First-principles data

We ran PBEsol+DMFT on Zr3PtRh2Zn3 (P-62m) and found that its largest lasting moment of a d shell in the paramagnet is 0.000 μB, its largest instantaneous moment of a d shell is 1.181 μB and its mass enhancement of the quasiparticles is 1.013.